Q: What does r²SCAN give for Nb2O2(SO4)3 (space group Pna21)?
A: The G-modulus is 23.8 GPa, the modulus of elasticity in tension is 59.8 GPa, the lateral contraction ratio ν is 0.26, the theoretical density is 3.27 g/cm^3, the incompressibility K is 36.0 GPa and the AU is 1.1.

Q: What does r²SCAN give for Mg₆IrIn₂ (space group P6̄2m, #189)?
A: The G-modulus is 30.7 GPa, the modulus of elasticity in tension is 77.3 GPa, the lateral contraction ratio ν is 0.26, the theoretical density is 5.07 g/cm^3, the incompressibility K is 53.7 GPa and the AU is 0.14.

Q: What does r²SCAN give for Sc₂Zn₃Al₃ (space group Pmmm, #47)?
A: The elastic stiffness C44 is 77.7 GPa, the elastic stiffness C55 is 80.9 GPa and the elastic stiffness C66 is 76.5 GPa.

Task: estimate the r²SCAN+U result for gamma-LiV₂O₅.
Answer: mean Li Bader volume 3.3 Å3, mean V Bader volume 7.3 Å3 and mean O Bader volume 14.9 Å3

Q: What does r²SCAN give for KHg₂RhF₈ (space group P2/m, #10)?
A: The ⟨q_Bader⟩(K) is 0.89 e, the ⟨q_Bader⟩(Hg) is 1.33 e, the ⟨q_Bader⟩(Rh) is 1.69 e and the ⟨q_Bader⟩(F) is -0.66 e.

Q: What does r²SCAN+U+rVV10 give for KWCl₆ (space group C2/c, #15)?
A: The CBM effective mass is 8.10 m_0.

Task: estimate the r²SCAN+rVV10 result for Bi2ScS4Br (space group C2/m).
Answer: CBM effective mass 0.80 m_0

Q: What does r²SCAN give for MoRhPd (space group I4mm, #107)?
A: The E_f is -0.10 eV/atom.

Q: What does r²SCAN give for Ti₉Fe₂Ru₁₈B₈ (space group P4/mbm, #127)?
A: The mean Ti Bader volume is 9.2 Å3, the mean Fe Bader volume is 10.6 Å3, the mean Ru Bader volume is 16.3 Å3 and the mean B Bader volume is 7.4 Å3.

Q: What does r²SCAN+U+rVV10 shifted to the HSE06 gap give for CsSrCrCl₆ (space group P312, #149)?
A: The long-wavelength refractive index is 1.64, the electronic dielectric constant is 2.70, the refractive index n (λ = 589 nm) is 1.67, the Δn (long-wavelength limit) is 0.009, the birefringence (λ = 589 nm) is 0.010 and the Abbe coefficient is 31.

Task: estimate the r²SCAN result for Ac₃RuO₆(BO₃) (space group P6₃, #173).
Answer: electric field gradient (EFG) Vzz at boron nuclei 2.64 ×10²¹ V/m², η of the EFG at B 0.02, absolute value of the nuclear quadrupole coupling constant of boron 2.60 MHz and highest B NQR frequency 1.30 MHz

Task: estimate the r²SCAN+rVV10 result for Bi₃SeCl₇ (space group P3m1, #156).
Answer: electric field gradient (EFG) Vzz at bismuth nuclei -36.8 ×10²¹ V/m², η of the EFG at Bi 0.05, absolute value of the nuclear quadrupole coupling constant of bismuth 375 MHz, highest Bi NQR frequency 62.5 MHz, electric field gradient (EFG) Vzz at selenium nuclei 0.98 ×10²¹ V/m² and η of the EFG at Se 0.00